DFT results

1. NaMn2F6 [P1]: r2SCAN+U density 3.40 g/cm³, states at Fermi level 0.12 per eV per atom
2. zircon thorium germanate: DFT-PBE density 6.95 g/cm³, energy above competing phases -32 meV/atom, cohesive energy 6.52 eV/atom; vs experiment: density = 7.08 g/cm³ (zircon (β), directly measured density)
3. Cs2KScBr6 (cesium potassium scandium bromide) [I4/m, tetragonal]: r2SCAN+rVV10 density 3.76 g/cm³, energy above competing phases 10 meV/atom, cohesive energy 3.61 eV/atom
4. PbSnF6 [R-3]: DFT-PBE density 6.28 g/cm³, energy above competing phases -59 meV/atom, cohesive energy 4.05 eV/atom
5. intermetallic FeNiGa2 [Fm-3m, cubic]: DFT-r2SCAN density 8.66 g/cm³, cohesive energy 3.93 eV/atom, states at Fermi level 0.511 per eV per atom
6. Zr3O (zirconium oxide) [R-3c, rhombohedral]: DFT-PBE density 6.66 g/cm³, energy above competing phases -23 meV/atom, cohesive energy 6.82 eV/atom, states at Fermi level 0.39 per eV per atom
7. γ′-Ni3Al [Pm-3m]: DFT-r2SCAN density 7.69 g/cm³, energy above competing phases -50 meV/atom, cohesive energy 4.81 eV/atom, states at Fermi level 0.51 per eV per atom; vs experiment: density = 7.5 g/cm³, cohesive energy = 4.62 eV per atom (L1_2)
8. CaB2O4 [C2/c]: r2SCAN+rVV10 density 2.76 g/cm³, energy above competing phases 29 meV/atom, cohesive energy 6.69 eV/atom; vs experiment: CaB2O4 (calciborite, Pccn): density = 2.88 g/cm³